First-principles data

Ca2 Cd1 Sb2 (space group Pnma); strained cells' stresses (r2SCAN+rVV10); longitudinal modulus M passed to AMSET 72 GPa
orthorhombic dicobalt phosphide, (2 0 1) facet; DFT (r2SCAN); work function 4.66 eV
In1 La3 Ru1 (space group P6₃/mmc); DFT (r2SCAN); calculated band gap 0.00 eV
Lu5 O12 Re2 (space group C2/m); DFT (r2SCAN); maximum local moment m_max 0.23 μ_B; magnetization 0.00 T; FM stabilisation energy against the most favourable competing order -3 meV per magnetic atom
neodymium orthotantalate (NdTaO₄) (space group P2/c); DFT (r2SCAN) (remark: 4f moments left out); magnetic moment 0.00 Bohr magnetons per atom
Be1 Cu4 Lu1 (space group P6̄m2); DFT (r2SCAN); volume per atom 13.6 Å^3/atom
G-phase Ta6Fe16Si7 (space group Fm-3m); DFT (r2SCAN) (remark: the magnetic order is undecided); magnetic moment 0.95 Bohr magnetons per atom
Ca3 Cd1 Sn3 (space group C2/m); DFT (r2SCAN); volume per atom 28.9 Å^3/atom
La2Ni2Zn (space group Immm); r2SCAN+rVV10; volumetric mass density 7.65 g cm⁻³; signed distance to the hull of all other phases (positive above) 0 meV per atom; cohesive energy (E_coh) 4.31 eV atom⁻¹; Fermi-level density of states 0.77 per eV per atom
orthorhombic lanthanum yttriate, wavelength: 160, thickness: 2000, diameter: 50, bias: 3, gap: HSE06, bands: semilocal; a photodiode's simulation (drift-diffusion, with HSE06's gap and AMSET on r2SCAN's bands); quantum efficiency at a wavelength of 160 nm 100 %
Cs1 Cu1 O1 (space group Cmcm); r2SCAN+U; formation energy from the elements -1.13 eV atom⁻¹
Al2 As4 Ca3 (space group C2/c); DFT (r2SCAN); formation energy from the elements -1.15 eV atom⁻¹
Al2 Be1 Te4 (space group I4̄), temperature: 300; Boltzmann equation in PET-MAD, on a structure that the potential relaxed and DFT didn't; directionally averaged lattice contribution to the thermal conductivity at 300 K (MLFF + BTE) 10.38 W/m-K; κ_L along the highest-κ_L direction (BTE, MLIP, 300 K) 10.55 W/m-K; κ_L along the lowest-κ direction at 300 K (MLIP, BTE) 10.30 W/m-K; max/min LTC anisotropy at 300 K (MLIP-BTE) 1.02; average lattice thermal conductivity without isotope scattering at 300 K from the Boltzmann transport equation with a machine-learned interatomic potential 11.23 W/m-K; average phonon broadening relative to mode frequency at 300 K from the BTE with a machine-learning force field 0.59 %
ordered NaIn₀.₅Al₀.₅Te₂ (space group I4̄); HSEsol; formation energy from the elements -0.74 eV atom⁻¹
Gd2BiO2 (space group I4/mmm), (102) surface; DFT (r2SCAN); surface energy per unit area 0.84 J/m2
Hg3P8 (space group P-3m1); r2SCAN+D4; formation energy from the elements 0.09 eV atom⁻¹
Ga1 N2 Zr4 (space group Cmcm); DFT (r2SCAN); magnetic moment 0.00 Bohr magnetons per atom
Ga1 Na1 Te4 Zn2 (space group I4̄2m); hybrid DFT (HSE06); calculated band gap 1.89 eV
ordered Cd₀.₂₅Zn₀.₇₅S (space group Pmn2₁); hybrid DFT (HSE06); volume per atom 21.2 Å^3/atom
In4Sb3Se (space group I-42m); r2SCAN+rVV10; formation energy from the elements -0.21 eV atom⁻¹
Mn1 Mo1 Nb4 (space group P4/mmm), (1 1 0) facet, NM calculation; DFT (r2SCAN); surface energy per unit area 2.54 J/m2
MgBeTe2 (space group I-42d); hybrid DFT (HSE06); lattice thermal conductivity along the most conductive direction at 300 K from the Boltzmann transport equation with HSE06 16.97 W/m-K
Al4 Mn1 (space group I4/m), (1 2 1) facet; DFT (r2SCAN); work function 4.15 eV
Ge1 I1 Na1 O6 (space group P312); DFT (r2SCAN); volume per atom 12.5 Å^3/atom
NiVO3 (space group P-1); r2SCAN+U; bulk modulus 198 GPa
Co2 Si3 (space group Pcca); DFT (r2SCAN); root-mean-square band velocity at E_F 3.35 10⁵ m/s; Drude plasma frequency for E ∥ a 2.82 eV; plasma frequency along the b axis 4.11 eV; intraband plasma frequency for c-axis polarisation 2.71 eV
O3 Sn1 Zr1 (space group R3̄); r2SCAN+U+rVV10; G 24 GPa; elastic modulus 60 GPa
Mn2 Se6 Ta1 (space group C2/m); DFT (r2SCAN); volumetric mass density 6.41 g cm⁻³; signed distance to the hull of all other phases (positive above) 83 meV per atom; cohesive energy (E_coh) 3.97 eV atom⁻¹; Fermi-level density of states 0.37 per eV per atom
Rb3 Sb1 Se4 (space group Pnma); r2SCAN+rVV10; G 8 GPa; elastic modulus 22 GPa
Al1 C3 Ge3 N1 (space group Pm); hybrid DFT (HSE06); calculated band gap 2.78 eV
Ag4 Cd1 In1 (space group F4̄3m), (2 1 0) facet; DFT (r2SCAN) (remark: perhaps lowered by a distortion); surface energy per unit area 0.70 J/m2
Co2 Sc1 (space group Fd3̄m); DFT (r2SCAN); maximum local moment m_max 1.53 μ_B; magnetization 0.60 T; abs((N_↑ − N_↓)/(N_↑ + N_↓)) at E_F 61 %; FM stabilisation energy against the most favourable competing order 72 meV per magnetic atom